DFT results

With DFT (r2SCAN), we obtain for BaC<sub>6</sub> in P6<sub>3</sub>/mmc, hexagonal a formation energy of -0.14 eV per atom. With DFT (r2SCAN), we obtain for La3Rh2Zn in P4/mmm a formation energy of -0.56 eV per atom. Calculations on W3Mo in Cmcm with DFT (r2SCAN) yield a formation energy of 0.00 eV per atom. With DFT (r2SCAN), we obtain for Co5Ir4 in I4/mmm a formation energy of 0.07 eV per atom. With r2SCAN+rVV10, we obtain for C<sub>2</sub>H<sub>12</sub>N<sub>2</sub>O<sub>16</sub>S<sub>3</sub>U<sub>2</sub> in P1, triclinic a formation energy of -1.43 eV per atom. Calculations on TaFe4Co in F-43m with DFT (r2SCAN) yield a formation energy of 0.04 eV per atom. Calculations on BaLa<sub>2</sub>Co in R-3m, rhombohedral with DFT (r2SCAN) yield a formation energy of 0.07 eV per atom. With r2SCAN+U, we obtain for PbCrAsO<sub>6</sub> in P312, trigonal a formation energy of -1.57 eV per atom. With r2SCAN+rVV10, we obtain for La<sub>2</sub>NI<sub>2</sub>F in Ibam, orthorhombic a formation energy of -2.56 eV per atom. With DFT (r2SCAN), we obtain for CaMg<sub>8</sub>Ga<sub>4</sub> in I4/mmm, tetragonal a formation energy of -0.17 eV per atom. Calculations on Sc<sub>4</sub>Ga<sub>3</sub>Ge in Pmm2, orthorhombic with DFT (r2SCAN) yield a formation energy of -0.75 eV per atom. Calculations on MgRuAl<sub>11</sub> in C2/m, monoclinic with DFT (r2SCAN) yield a formation energy of -0.11 eV per atom. Calculations on Na<sub>3</sub>TlCe<sub>2</sub>Se<sub>6</sub> in C2/m, monoclinic with r2SCAN+rVV10 yield a formation energy of -1.51 eV per atom. With DFT (r2SCAN), we obtain for Ag<sub>2</sub>CdF<sub>4</sub> in Cmmm, orthorhombic a formation energy of -1.65 eV per atom. With DFT (r2SCAN), we obtain for YMgCuZn in F-43m, cubic a formation energy of -0.27 eV per atom. Calculations on Mg<sub>2</sub>Au in P-62m, hexagonal with DFT (r2SCAN) yield a formation energy of -0.50 eV per atom. With DFT (r2SCAN), we obtain for Mg<sub>3</sub>IrZn<sub>8</sub> in R3m, rhombohedral a formation energy of -0.18 eV per atom. Calculations on BaWS4 in I41/a with r2SCAN+rVV10 yield a formation energy of -1.21 eV per atom. Calculations on MnPt<sub>9</sub>Sn<sub>2</sub> in P4/mmm, tetragonal with DFT (r2SCAN) yield a formation energy of -0.42 eV per atom. Calculations on SrYBi<sub>2</sub> in R-3m, rhombohedral with r2SCAN+rVV10 yield a formation energy of -0.99 eV per atom. Calculations on La<sub>4</sub>GeTeSe<sub>2</sub> in P2/m, monoclinic with r2SCAN+rVV10 yield a formation energy of -1.90 eV per atom. Calculations on C<sub>12</sub>H<sub>8</sub>CdCl<sub>2</sub>N<sub>2</sub> in C2/c, monoclinic with r2SCAN+rVV10 yield a formation energy of -0.17 eV per atom. With DFT (r2SCAN), we obtain for Cr<sub>3</sub>Pt<sub>12</sub>Al in P4/mmm, tetragonal a formation energy of -0.43 eV per atom. With r2SCAN+rVV10, we obtain for Cd<sub>2</sub>As<sub>3</sub>I in C2/c, monoclinic a formation energy of -0.29 eV per atom. With DFT (r2SCAN), we obtain for Ag<sub>2</sub>Zn<sub>5</sub>Ga<sub>4</sub> in C2/m, monoclinic a formation energy of 0.09 eV per atom. With DFT (r2SCAN), we obtain for Li<sub>3</sub>Y<sub>2</sub>ScSe<sub>6</sub> in C2/m, monoclinic a formation energy of -1.91 eV per atom. With r2SCAN+U+rVV10, we obtain for Cr<sub>3</sub>SBr<sub>7</sub> in P3m1, trigonal a formation energy of -0.96 eV per atom. With DFT (r2SCAN), we obtain for V4C2AsS in P-6m2 a formation energy of -0.73 eV per atom. With r2SCAN+U+rVV10, we obtain for KPbCo<sub>2</sub>Cl<sub>8</sub> in R-3, rhombohedral a formation energy of -1.17 eV per atom. Calculations on Ba<sub>2</sub>In<sub>15</sub>Sn<sub>2</sub> in R-3m, rhombohedral with DFT (r2SCAN) yield a formation energy of -0.18 eV per atom. In experiments on UB12 (Fm-3m), the formation enthalpy is -433.2 kJ/mol, or -0.3454 eV/atom (298 K). With DFT (r2SCAN), we obtain for UB<sub>12</sub> (uranium dodecaboride) in Fm-3m, cubic a formation energy of -0.28 eV per atom. Calculations on CaRh<sub>3</sub>C in Pm-3m, cubic with DFT (r2SCAN) yield a formation energy of -0.29 eV per atom.